r2SCAN meta-GGA gives orthorhombic Pb2HgSSe2 in Imm2 a ρ_calc of 8.387 g/cm³, an avg. NN distance r_NN of 2.905 Å, a lattice parameter a of 4.203 Å, a b lattice parameter of 6.051 Å, a c of 12.53 Å and an average nearest-neighbor distance at the 6-coordinate Hg site of 2.901 Å.